Formula	Space group	System	measured	Theory	Remark	Result
AuCuZn<sub>2</sub>	No. 59	(100) facet, 11.0 Å thick	-	hybrid DFT (HSE06)	-	density of states within about 0.2 eV of the Fermi level 0.286 states/eV per atom
Pd7Ag	Fm-3m	neutral Ag-on-Pd antisite (next to 2 Ag and 10 Pd), 32-atom cell, Pd-rich	-	PET-OMat-S (machine-learned potential)	-	formation energy 0.00 eV
AlN (aluminum nitride)	No. 136	(110) facet, 5.6 Å thick	AlN (P63mc): ionisation energy = 9.5 eV (air-exposed epitaxial film, unchanged after sputter and anneal, synchrotron ARUPS)	DFT (LDA)	-	ionization potential 6.18 eV
HfNbS<sub>2</sub>Te<sub>2</sub>	No. 10	-	-	rVV10	without LO-TO splitting	highest zone-center phonon frequency 307 cm⁻¹
V<sub>3</sub>W	No. 225	neutral vanadium vacancy (Vac<sub>V</sub>) (next to 4 V and 4 W), 32-atom supercell	-	DFT (r2SCAN)	-	mean outward shift of the defect site's first shell of neighbours -0.115 Å; largest shift of a host atom 0.124 Å
GaAlSb2	P-4m2	-	-	DFT (r2SCAN)	-	lattice constant a 4.354 Å; lattice constant c 18.46 Å
α-Cs2CdI4	P21/m	neutral I vacancy (3-fold site), 28-atom cell	-	DFT-PBEsol	-	mean outward shift of the defect site's first shell of neighbours -0.386 Å; largest shift of a host atom 0.456 Å
V3Mo	Immm	(100) surface, 9.0 Å film	-	DFT-PBEsol	-	theoretical band gap 0.00 eV